Relaxed structures from a DFT study of interstitial Ru at the 90° Shockley partial in Si (Fd-3m)

They can include metastable forms and reference structures, such as a clean host or a free molecule. Learned potentials proposed many of the starting structures, and made any amorphous part.

The defect in the dipole's cell (RuSi576, charge +1, net moment 1 μB), relaxed in r2SCAN:
577
Lattice="18.8433 -18.9121 -0.0004 21.0148 18.9121 -0.0003 0 0 15.3992" pbc="T T T"
Si 16.453 -12.986 0.037
Si 23.083 -12.99 0.042
Si 18.67 -12.201 0.034
Si 25.256 -12.155 0.038
Si 11.932 -9.836 0.023
Si 7.474 -6.651 0.047
Si 9.705 -5.784 0.043
Si 30.728 5.824 0.039
Si 32.961 6.678 0.033
Si 26.256 9.06 0
Si 28.494 9.862 0.028
Si 15.165 12.17 0.032
Si 21.752 12.211 0.032
Si 17.339 12.998 0.031
Si 23.967 13 0.043
Si 21.005 -16.151 0.091
Si 16.554 -15.347 0.072
Si 9.694 -3.369 0.064
Si 31.793 -2.858 0.059
Si 5.064 -2.747 0.101
Si 31.605 -0.526 0.127
Si 35.354 2.76 0.065
Si 8.645 2.896 0.126
Si 4.339 3.569 0.096
Si 17.239 15.35 0.073
Si 23.868 15.359 0.082
Si 19.415 16.161 0.084
Si 37.932 -0.395 0.17
Si 2.476 0.404 0.179
Si 35.665 0.401 0.191
Si 4.734 -0.392 0.252
Si 9.088 0.618 0.53
Ru 30.213 1 1.003
Si 11.359 0.628 1.423
Si 15.746 -0.395 1.693
Si 24.691 0.406 1.742
Si 13.149 -3.471 1.823
Si 19.9 -3.543 1.835
Si 15.45 -2.74 1.821
Si 22.138 -2.738 1.832
Si 28.826 -0.613 1.795
Si 22.421 -0.389 1.769
Si 18.009 0.395 1.76
Si 18.286 2.744 1.82
Si 24.975 2.753 1.839
Si 11.775 2.909 1.784
Si 20.523 3.55 1.835
Si 27.271 3.502 1.847
Si 13.99 3.595 1.804
Si 14.052 5.933 1.844
Si 15.287 -9.843 1.923
Si 21.943 -9.847 1.92
Si 28.517 -9.8 1.869
Si 17.521 -9.059 1.915
Si 24.14 -9.043 1.913
Si 30.727 -6.788 1.862
Si 17.556 -6.694 1.876
Si 24.159 -6.7 1.881
Si 13.085 -5.852 1.876
Si 19.79 -5.903 1.872
Si 26.366 -5.936 1.867
Si 26.427 -3.6 1.852
Si 28.651 -2.925 1.853
Si 20.631 5.909 1.871
Si 27.335 5.879 1.892
Si 16.257 6.702 1.867
Si 22.863 6.702 1.883
Si 9.684 6.796 1.862
Si 16.279 9.047 1.905
Si 22.897 9.065 1.917
Si 11.899 9.807 1.865
Si 25.128 9.849 1.929
Si 18.475 9.853 1.914
Si 17.688 -16.143 2.005
Si 19.887 -15.35 2.007
Si 13.074 -13.024 1.965
Si 19.782 -12.995 1.964
Si 15.308 -12.217 1.957
Si 21.981 -12.201 1.961
Si 10.815 -9.021 1.952
Si 10.827 -6.616 1.955
Si 32.897 -5.967 1.951
Si 6.317 -5.884 1.977
Si 32.827 -3.626 2.014
Si 6.243 -3.512 2.013
Si 34.963 -2.756 1.994
Si 8.464 -2.647 2.025
Si 31.903 2.682 2.044
Si 5.436 2.768 2.031
Si 34.162 3.509 1.975
Si 7.566 3.659 2.038
Si 7.505 5.99 1.968
Si 29.594 6.634 1.96
Si 29.61 9.04 1.953
Si 18.438 12.208 1.951
Si 25.105 12.22 1.962
Si 20.636 13.002 1.961
Si 20.529 15.357 2
Si 22.727 16.151 2.012
Si 1.401 -0.402 2.095
Si 34.454 -0.428 2.066
Si 39.004 0.409 2.083
Si 5.802 0.421 2.201
Si 8.084 -0.311 2.388
Si 32.096 0.333 2.434
Si 12.376 -0.304 3.417
Si 14.67 0.405 3.593
Si 27.805 0.356 3.638
Si 12.025 -2.645 3.739
Si 19.083 -0.4 3.692
Si 25.59 -0.41 3.725
Si 21.339 0.408 3.703
Si 14.998 2.748 3.721
Si 17.22 3.538 3.748
Si 10.774 3.757 3.734
Si 18.63 -9.849 3.845
Si 25.22 -9.832 3.843
Si 20.845 -9.058 3.839
Si 27.418 -9.063 3.8
Si 14.165 -9.049 3.844
Si 14.195 -6.667 3.806
Si 20.872 -6.7 3.803
Si 27.418 -6.745 3.792
Si 29.641 -6.084 3.792
Si 16.45 -5.903 3.796
Si 23.085 -5.901 3.8
Si 29.648 -3.787 3.789
Si 16.551 -3.539 3.753
Si 23.176 -3.547 3.769
Si 18.813 -2.752 3.756
Si 25.391 -2.762 3.763
Si 28.341 2.678 3.792
Si 21.607 2.76 3.758
Si 23.867 3.552 3.768
Si 17.324 5.895 3.787
Si 23.968 5.915 3.805
Si 10.779 6.062 3.774
Si 12.998 6.739 3.773
Si 19.538 6.699 3.799
Si 26.22 6.686 3.821
Si 12.999 9.059 3.792
Si 19.57 9.057 3.834
Si 15.193 9.84 3.829
Si 21.784 9.851 3.846
Si 21.003 -16.154 3.938
Si 16.535 -15.358 3.916
Si 16.443 -12.997 3.886
Si 23.079 -12.996 3.891
Si 18.661 -12.21 3.882
Si 25.252 -12.165 3.887
Si 11.925 -9.849 3.875
Si 7.475 -6.652 3.896
Si 9.705 -5.785 3.892
Si 9.696 -3.369 3.913
Si 5.065 -2.748 3.949
Si 35.328 2.75 3.918
Si 30.681 3.392 3.94
Si 4.337 3.565 3.944
Si 30.7 5.808 3.905
Si 32.939 6.661 3.891
Si 26.253 9.065 3.852
Si 28.493 9.861 3.879
Si 15.158 12.177 3.869
Si 21.752 12.211 3.881
Si 17.331 13.006 3.875
Si 23.967 12.999 3.891
Si 17.224 15.362 3.919
Si 23.868 15.358 3.929
Si 19.404 16.162 3.923
Si 31.763 -2.898 3.979
Si 37.874 -0.401 3.974
Si 2.474 0.401 4.024
Si 35.572 0.385 3.999
Si 8.648 2.896 3.975
Si 4.734 -0.393 4.1
Si 31.255 -0.643 4.434
Si 9.094 0.618 4.378
Si 29.002 -0.639 5.341
Si 11.364 0.628 5.273
Si 15.745 -0.395 5.545
Si 18.007 0.395 5.613
Si 24.579 0.42 5.65
Si 11.777 2.91 5.634
Si 28.519 -9.806 5.722
Si 30.74 -6.806 5.724
Si 17.553 -6.694 5.727
Si 24.152 -6.707 5.728
Si 13.084 -5.852 5.726
Si 19.784 -5.905 5.724
Si 26.357 -5.944 5.711
Si 26.405 -3.61 5.687
Si 13.148 -3.472 5.673
Si 19.887 -3.546 5.69
Si 28.613 -2.924 5.664
Si 15.449 -2.741 5.672
Si 22.119 -2.741 5.691
Si 22.35 -0.388 5.658
Si 18.285 2.743 5.671
Si 24.945 2.761 5.703
Si 20.52 3.55 5.687
Si 27.24 3.512 5.717
Si 13.992 3.594 5.654
Si 14.053 5.933 5.693
Si 20.629 5.909 5.721
Si 16.258 6.703 5.715
Si 22.861 6.702 5.734
Si 9.685 6.792 5.713
Si 16.279 9.048 5.749
Si 11.904 9.794 5.722
Si 17.681 -16.147 5.846
Si 13.085 -13.017 5.818
Si 19.778 -12.999 5.812
Si 15.313 -12.211 5.806
Si 21.977 -12.205 5.809
Si 21.939 -9.852 5.769
Si 15.289 -9.839 5.773
Si 17.521 -9.057 5.765
Si 10.812 -9.021 5.802
Si 24.135 -9.049 5.762
Si 10.826 -6.617 5.805
Si 32.915 -5.992 5.81
Si 6.318 -5.884 5.825
Si 34.168 3.523 5.84
Si 27.324 5.885 5.752
Si 7.506 5.988 5.818
Si 29.584 6.643 5.817
Si 29.605 9.045 5.809
Si 22.897 9.065 5.767
Si 18.475 9.854 5.761
Si 25.127 9.852 5.781
Si 18.436 12.21 5.795
Si 25.106 12.221 5.811
Si 20.634 13.003 5.807
Si 20.526 15.36 5.844
Si 19.882 -15.355 5.851
Si 32.859 -3.662 5.878
Si 6.245 -3.513 5.86
Si 34.982 -2.762 5.863
Si 8.466 -2.648 5.873
Si 1.38 -0.403 5.925
Si 38.968 0.402 5.902
Si 31.946 2.658 5.871
Si 5.438 2.767 5.878
Si 7.567 3.658 5.887
Si 22.725 16.151 5.856
Si 34.592 -0.418 6
Si 5.81 0.421 6.044
Si 8.088 -0.311 6.234
Si 32.318 0.321 6.234
Si 12.377 -0.303 7.271
Si 28.022 0.315 7.321
Si 14.674 0.406 7.448
Si 25.732 -0.4 7.495
Si 27.419 -9.058 7.648
Si 27.421 -6.739 7.636
Si 29.64 -6.063 7.631
Si 16.449 -5.902 7.647
Si 23.093 -5.892 7.648
Si 29.646 -3.76 7.6
Si 16.546 -3.54 7.606
Si 23.191 -3.536 7.616
Si 18.805 -2.752 7.612
Si 25.41 -2.745 7.6
Si 12.026 -2.644 7.59
Si 19.059 -0.4 7.56
Si 21.301 0.413 7.583
Si 14.998 2.75 7.574
Si 28.39 2.659 7.607
Si 21.596 2.763 7.618
Si 17.222 3.538 7.6
Si 23.854 3.559 7.631
Si 10.772 3.755 7.585
Si 17.323 5.895 7.637
Si 10.778 6.059 7.626
Si 12.999 6.732 7.626
Si 13.004 9.05 7.647
Si 16.454 -12.988 7.734
Si 23.08 -12.995 7.739
Si 18.67 -12.202 7.731
Si 25.253 -12.163 7.736
Si 11.928 -9.844 7.725
Si 18.635 -9.842 7.694
Si 25.222 -9.83 7.691
Si 20.85 -9.051 7.689
Si 14.167 -9.046 7.694
Si 14.195 -6.665 7.656
Si 20.879 -6.693 7.653
Si 7.473 -6.647 7.747
Si 9.705 -5.783 7.742
Si 30.715 5.803 7.744
Si 23.963 5.92 7.662
Si 19.538 6.697 7.65
Si 26.215 6.692 7.677
Si 32.946 6.669 7.738
Si 19.57 9.055 7.681
Si 26.25 9.069 7.706
Si 15.2 9.827 7.683
Si 21.785 9.849 7.696
Si 28.49 9.868 7.732
Si 15.173 12.159 7.726
Si 21.753 12.209 7.727
Si 17.343 12.997 7.729
Si 23.968 12.998 7.74
Si 21.006 -16.153 7.781
Si 16.555 -15.347 7.767
Si 9.695 -3.368 7.763
Si 31.773 -2.892 7.809
Si 5.066 -2.748 7.795
Si 35.358 2.76 7.771
Si 8.646 2.895 7.826
Si 30.721 3.387 7.759
Si 4.339 3.566 7.79
Si 17.247 15.35 7.773
Si 23.87 15.358 7.774
Si 19.421 16.16 7.78
Si 4.736 -0.393 7.935
Si 37.942 -0.395 7.854
Si 2.479 0.402 7.85
Si 35.683 0.402 7.89
Si 31.327 -0.615 8.215
Si 9.088 0.617 8.229
Si 29.071 -0.623 9.145
Si 11.358 0.627 9.124
Si 15.744 -0.395 9.405
Si 24.675 0.407 9.445
Si 26.432 -3.591 9.524
Si 13.148 -3.471 9.524
Si 19.897 -3.541 9.539
Si 28.647 -2.904 9.498
Si 15.449 -2.74 9.526
Si 22.132 -2.735 9.536
Si 22.414 -0.387 9.483
Si 18.006 0.396 9.483
Si 18.283 2.745 9.528
Si 24.973 2.753 9.54
Si 11.774 2.908 9.485
Si 27.273 3.49 9.539
Si 13.989 3.594 9.507
Si 20.519 3.551 9.548
Si 14.052 5.932 9.548
Si 15.295 -9.833 9.622
Si 21.947 -9.844 9.618
Si 28.519 -9.803 9.57
Si 17.527 -9.052 9.614
Si 24.142 -9.04 9.611
Si 30.74 -6.796 9.563
Si 17.558 -6.689 9.577
Si 24.163 -6.696 9.576
Si 13.085 -5.85 9.577
Si 19.791 -5.9 9.573
Si 26.368 -5.928 9.555
Si 20.628 5.91 9.577
Si 27.339 5.87 9.589
Si 16.258 6.698 9.567
Si 22.86 6.702 9.592
Si 9.684 6.794 9.562
Si 16.283 9.041 9.603
Si 22.895 9.066 9.622
Si 11.903 9.801 9.568
Si 18.479 9.847 9.611
Si 25.126 9.851 9.635
Si 18.447 12.199 9.644
Si 17.708 -16.137 9.693
Si 19.901 -15.345 9.7
Si 13.096 -13.008 9.664
Si 19.789 -12.99 9.661
Si 15.322 -12.203 9.654
Si 21.986 -12.197 9.659
Si 10.814 -9.017 9.651
Si 10.826 -6.614 9.655
Si 32.92 -5.992 9.653
Si 6.315 -5.882 9.677
Si 32.869 -3.662 9.709
Si 6.241 -3.51 9.712
Si 34.995 -2.763 9.705
Si 8.463 -2.647 9.723
Si 39.061 0.419 9.745
Si 31.97 2.662 9.701
Si 5.433 2.767 9.728
Si 34.189 3.532 9.685
Si 7.563 3.657 9.737
Si 7.505 5.989 9.668
Si 29.595 6.642 9.655
Si 29.609 9.044 9.654
Si 25.103 12.222 9.664
Si 20.643 12.998 9.657
Si 20.544 15.353 9.693
Si 22.738 16.151 9.706
Si 1.436 -0.399 9.774
Si 34.636 -0.414 9.844
Si 5.794 0.42 9.895
Si 32.356 0.323 10.045
Si 8.077 -0.311 10.085
Si 12.37 -0.304 11.121
Si 28.069 0.317 11.132
Si 25.778 -0.397 11.334
Si 14.663 0.405 11.3
Si 29.662 -3.755 11.439
Si 25.428 -2.738 11.44
Si 12.023 -2.645 11.44
Si 19.104 -0.4 11.41
Si 21.373 0.405 11.429
Si 14.995 2.748 11.425
Si 28.422 2.657 11.443
Si 10.771 3.757 11.435
Si 18.643 -9.835 11.544
Si 25.225 -9.826 11.541
Si 27.421 -9.051 11.497
Si 14.173 -9.04 11.543
Si 20.857 -9.045 11.538
Si 14.2 -6.661 11.506
Si 20.887 -6.687 11.502
Si 27.426 -6.731 11.482
Si 29.646 -6.058 11.477
Si 16.455 -5.898 11.497
Si 23.102 -5.885 11.496
Si 16.555 -3.536 11.456
Si 23.206 -3.528 11.461
Si 18.819 -2.749 11.463
Si 21.617 2.758 11.467
Si 17.217 3.54 11.453
Si 23.881 3.542 11.476
Si 17.322 5.896 11.49
Si 23.974 5.907 11.511
Si 10.777 6.062 11.476
Si 12.995 6.742 11.477
Si 19.536 6.7 11.503
Si 26.228 6.672 11.522
Si 12.999 9.063 11.499
Si 19.57 9.058 11.536
Si 15.199 9.828 11.531
Si 21.784 9.852 11.549
Si 21.005 -16.151 11.639
Si 16.58 -15.334 11.612
Si 16.467 -12.977 11.582
Si 23.081 -12.992 11.591
Si 18.68 -12.194 11.58
Si 25.254 -12.16 11.587
Si 11.933 -9.837 11.572
Si 7.472 -6.65 11.597
Si 9.704 -5.783 11.592
Si 9.693 -3.368 11.613
Si 31.796 -2.903 11.644
Si 35.393 2.773 11.606
Si 30.746 3.404 11.58
Si 4.338 3.568 11.644
Si 30.726 5.815 11.585
Si 32.957 6.679 11.583
Si 26.256 9.057 11.555
Si 28.492 9.864 11.579
Si 15.176 12.16 11.57
Si 21.753 12.212 11.583
Si 17.351 12.988 11.573
Si 23.967 13.001 11.594
Si 17.263 15.337 11.608
Si 23.869 15.361 11.631
Si 19.434 16.157 11.62
Si 5.065 -2.746 11.651
Si 38.02 -0.391 11.668
Si 2.476 0.404 11.725
Si 35.804 0.426 11.671
Si 8.643 2.897 11.675
Si 4.734 -0.391 11.801
Si 31.375 -0.623 12.023
Si 9.083 0.619 12.078
Si 29.12 -0.627 12.956
Si 11.353 0.627 12.973
Si 15.746 -0.396 13.246
Si 28.651 -2.894 13.331
Si 18.01 0.395 13.315
Si 24.773 0.391 13.327
Si 11.772 2.908 13.334
Si 28.519 -9.795 13.421
Si 30.736 -6.773 13.421
Si 17.565 -6.684 13.427
Si 24.167 -6.692 13.425
Si 13.085 -5.85 13.426
Si 19.799 -5.896 13.423
Si 26.373 -5.922 13.404
Si 26.438 -3.583 13.37
Si 13.148 -3.471 13.373
Si 19.912 -3.537 13.39
Si 15.449 -2.74 13.373
Si 22.154 -2.735 13.389
Si 22.474 -0.391 13.353
Si 18.287 2.744 13.373
Si 24.997 2.742 13.399
Si 27.296 3.47 13.374
Si 13.987 3.595 13.355
Si 20.523 3.55 13.389
Si 14.05 5.933 13.395
Si 20.63 5.909 13.423
Si 27.352 5.858 13.444
Si 16.255 6.704 13.419
Si 22.863 6.7 13.435
Si 9.685 6.8 13.413
Si 11.9 9.818 13.423
Si 13.112 -12.986 13.509
Si 19.786 -12.992 13.514
Si 15.336 -12.19 13.503
Si 21.984 -12.197 13.511
Si 15.303 -9.823 13.472
Si 21.947 -9.843 13.469
Si 10.816 -9.017 13.499
Si 17.534 -9.045 13.464
Si 24.144 -9.037 13.461
Si 10.827 -6.614 13.504
Si 32.927 -5.994 13.501
Si 6.316 -5.883 13.527
Si 32.881 -3.666 13.55
Si 35.016 -2.779 13.533
Si 32.027 2.702 13.498
Si 34.229 3.564 13.516
Si 7.506 5.993 13.518
Si 29.602 6.64 13.5
Si 16.279 9.048 13.456
Si 29.612 9.045 13.503
Si 22.898 9.064 13.468
Si 25.128 9.85 13.48
Si 18.476 9.852 13.465
Si 18.441 12.205 13.501
Si 25.105 12.221 13.513
Si 20.637 13.003 13.512
Si 17.695 -16.14 13.553
Si 19.893 -15.348 13.557
Si 6.242 -3.511 13.564
Si 8.463 -2.647 13.575
Si 1.405 -0.398 13.648
Si 34.806 -0.418 13.589
Si 39.01 0.41 13.632
Si 5.436 2.769 13.581
Si 7.565 3.661 13.588
Si 20.533 15.36 13.551
Si 22.729 16.154 13.564
Si 32.62 0.393 13.674
Si 5.801 0.422 13.751
Si 8.081 -0.311 13.938
Si 12.373 -0.304 14.968
Si 28.262 0.318 14.986
Si 14.668 0.406 15.144
Si 19.089 -0.4 15.243
Si 27.426 -9.039 15.348
Si 27.43 -6.714 15.335
Si 29.646 -6.011 15.335
Si 16.454 -5.9 15.346
Si 23.106 -5.886 15.348
Si 29.646 -3.688 15.301
Si 16.553 -3.537 15.303
Si 23.222 -3.527 15.318
Si 18.816 -2.75 15.306
Si 25.458 -2.744 15.307
Si 12.024 -2.645 15.289
Si 25.888 -0.409 15.258
Si 21.348 0.408 15.252
Si 14.997 2.749 15.271
Si 28.439 2.692 15.323
Si 21.614 2.759 15.309
Si 17.219 3.539 15.298
Si 23.877 3.548 15.316
Si 10.771 3.757 15.285
Si 17.323 5.896 15.338
Si 10.777 6.062 15.325
Si 12.996 6.739 15.324
Si 12.999 9.059 15.344
Si 18.638 -9.84 15.395
Si 25.228 -9.819 15.391
Si 14.172 -9.042 15.393
Si 20.854 -9.048 15.389
Si 14.199 -6.662 15.355
Si 20.889 -6.688 15.353
Si 30.774 3.416 15.383
Si 23.972 5.911 15.354
Si 19.537 6.699 15.35
Si 26.226 6.678 15.364
Si 19.57 9.058 15.385
Si 15.195 9.835 15.386
Si 21.784 9.851 15.396
